DFT results

6-atom Mg nanocluster on the Si(100)-(2×1) surface whose dimer atoms are each terminated by one H, lowest-energy structure found, unreacted with the surface / r2SCAN+rVV10 (remark: this method missed its lab check; a larger cell may hold a lower, longer shape; rests on an intact structure that is metastable against reacting with the surface) / excess energy per atom relative to the bulk metal 1.14 eV / average binding energy per atom of the supported cluster, free-atom reference (positive = bound) 0.68 eV